| Crystal | Space group | System | Theory | Remark | Result | measured |
|---|---|---|---|---|---|---|
| Na2Li2SnO4 | #12 | - | r2SCAN | - | static permittivity 7 | - |
| Si5C3 | #160 | -2% axial strain in the [0001] direction | r2SCAN | - | density of states within about 0.2 eV of the Fermi level 0.141 states/eV per atom; energy relative to the unstrained cell 6.131 meV/atom; uniaxial stress, positive in tension -7.638 GPa | - |
| BaAg2PtAu | #107 | lattice fixed to that of BaMg2PtAu | r2SCAN | - | resistivity at 300 K 17 μΩ cm | - |
| LaPt3Cu2 | #191 | - | SG4 | - | calculated band gap 0.0 eV | - |
| MgHg2Te3 | #36 | - | MACE-MPA-0 (machine-learned potential) | - | lowest optical phonon at the zone centre (negative if imaginary) 23.50 cm⁻¹ | - |
| TiPdIn | #194 | - | MACE-MPA-0 (machine-learned potential) | - | energy of formation -0.4 eV per atom | - |
| CdSi | #63 | - | PBEsol | doubtful: the cell's symmetry or starting geometry may have kept it from a lower structure | density of states within about 0.4 eV of the Fermi level 0.345 states/eV per atom; highest zone-centre vibration of the computed cell 446.4 cm⁻¹ | - |
| tetragonal zircon BiVO4 | I41/amd | - | DD-PBE0 | - | calculated band gap 3.8 eV | - |
| WPt2Ni | #139 | - | SOGGA11 | - | density of states within about 0.2 eV of the Fermi level 0.683 states/eV per atom; mean Fermi velocity 3.452 10⁵ m/s; Drude plasma energy (mean over directions) 4.122 eV; Drude plasma energy (in the basal plane) 4.511 eV; Drude plasma energy (along c) 3.208 eV; resistivity times mean free path, ρλ (mean over directions) 11.85 10⁻¹⁶ Ω m² | - |
| 1T-PdSe2 | P-3m1 | - | r2SCAN | - | lattice constant a 3.762 Å; lattice constant c 5.020 Å; density 7.133 g/cm³; mean distance to the nearest neighbour 2.527 Å; mean distance from Se to its 3 nearest neighbours 2.527 Å | PdSe2 (distorted pyrite-type orthorhombic, Pbca): density = 6.77 g/cm³ |
| ZrRuNiSi2 | #119 | - | SevenNet-0 (machine-learned potential) | - | elastic constant C44 42.57 GPa; Poisson's ratio (Hill average) 0.386; longitudinal speed of sound in a polycrystal 5.749 km/s; transverse speed of sound in a polycrystal 2.476 km/s; elastic Debye temperature 339.1 K | - |
| Rb4K2OTe2 | #139 | - | MS0 | - | energy of mixing from Rb6OTe2 and K6OTe2 in the Fm-3m structure 3.288 meV/atom | - |
| KICl | #8 | - | HISS | doubtful | hole mass (harmonic mean over directions) 1.304 m_e | - |
| Ga3BP4 | R3m | - | r²SCAN+D3(BJ)-ATM | - | mean electron mass 0.24 electron masses | - |
| RbCdClBr2 | #11 | under biaxial strain of +1.5% in the (001) plane | HISS | - | calculated band gap 4.8 eV | - |
| Ta2NbW3 | #65 | - | HISS+SOC | - | volume 17 Å³ per atom | - |